With r2SCAN+rVV10, we obtain for the band of the Ge-H stretch of GeH3 bonded to Si (mixed with the Si-H stretch of SiH bonded to three Si; one mode per cell) at the reacting site before the step GeH3* → GeH* + H2(g) (at two bonded surface atoms (Si-GeH3 and Si-H)) on Si(110) surface with all other sites capped by H (cell area 1.3 nm²) (remark: not checked against measurements; this method's intensities are noisy on Si and Ge, and weak ones by twofold or more) an absolute IR intensity A per cell (E-field perpendicular to the surface) of 7.2 km/mol.
With PBEsol, we obtain for the band of the antisymmetric O-H stretch of hydrogen-bonded OH2 bonded to Zn (4 modes per cell) on OH-covered wurtzite ZnO(10-10) with 3.0 terminal OH nm⁻², 3.0 bridging OH nm⁻² and 3.0 H2O nm⁻² (cell area 1.3 nm²) (remark: not checked against measurements; rough, from few k-points) an integrated IR absorption intensity per cell, summed over both in-plane polarisations of 6000 km/mol.
With PBEsol, we obtain for the band of the rock of CH3 bonded to N (mixed with the Hf-N stretch of N bonded to two C and Hf; the 3rd highest in wavenumber of 3 such; one mode per cell) at the reacting site after the step N-H* + Hf(NMe2)4 → N-Hf(NMe2)3* + HNMe2 on AlN(10-10) surface with each top-layer Al capped by one NH2 and each top-layer N by one H (cell area 0.9 nm²) (remark: not checked against measurements; the product may have lower forms; rough, from few k-points) an integrated IR absorption intensity per cell, summed over both in-plane polarisations of 51 km/mol.
Calculations on the band of the rock of CH3 bonded to N (the highest in wavenumber of 3 such; one mode per cell) at the reacting site after the step O-H* + SiMe2(NMe2)2 → O-SiMe2(NMe2)* + HNMe2 on hydroxylated m-HfO2(-111) with 2.3 terminal and 2.3 bridging OH groups per nm² (cell area 1.3 nm²) with PBEsol (remark: not checked against measurements; the product may have lower forms; rough, from few k-points) yield an integrated IR absorption intensity per cell, summed over both in-plane polarisations of 11 km/mol.